Simulation summary

According to HSE06, a vacancy of N in wurtzite AlN (space group P63mc) (charge 0, spin 1/2, about Cs symmetry, nucleus: Al with 3 N at 1.89 to 1.93 Å, 3.12 Å from the atom with the most spin, mean of 3 alike) has a ²⁷Al quadrupolar coupling constant of 7.20 MHz, an electric field gradient asymmetry parameter of 0.36, a Voronoi atomic spin population ρ of 0.154 electrons, a N$_{s}$↑ − N$_{s}$↓ in the atom's PAW sphere of 0.018 electrons, a spin-up minus spin-down p occupation in the atom's PAW sphere of 0.029 electrons and an atomic d spin population ρ$_{d}$ (PAW sphere) of 0.009 electrons.

At the r2SCAN on HSE06 geometries level, F on O's site next to a vacancy of Al in α-Al2O3 (space group R-3c) (charge 0, spin 1, about C1 symmetry, nucleus: Al with 6 O at 1.84 to 2.00 Å, 1.87 Å from the atom with the most spin) shows a ²⁷Al quadrupolar coupling constant of -1.92 MHz and a Voronoi atomic spin population ρ of -0.005 electrons.